First-principles data

compound & space group & case & functional & remark & result \\
\hline
cubic Mn$_4$C & No. 221 & - & MACE-MPA-0 (machine-learned potential) & - & V/N 10.7 Å3/atom \\
tetragonal BaNaSeF & No. 129 & - & PBEsol & - & V/N 23.6 Å3/atom \\
cubic Y$_4$RhAl & No. 216 & Tl replacing Al, 1 out of 4 & PBEsol & - & average DOS within approximately ±0.4 eV of the Fermi level 0.843 states/eV per atom \\
W2B & I4/mcm & Ni substituting for W, 1 in 16 & OFR2 & doubtful: it includes the strain energy of another functional's geometry & ΔE$_{sub}$ 0.54 eV \\